First-principles data

| Crystal | Symmetry | Theory | Density of electronic states g(E) within roughly 0.2 eV on either side of the Fermi level [states/eV per atom] |
|---|---|---|---|
| Mg3PdGa3Sn2 | P-62m, no. 189 | DFT (r2SCAN) | 0.267 |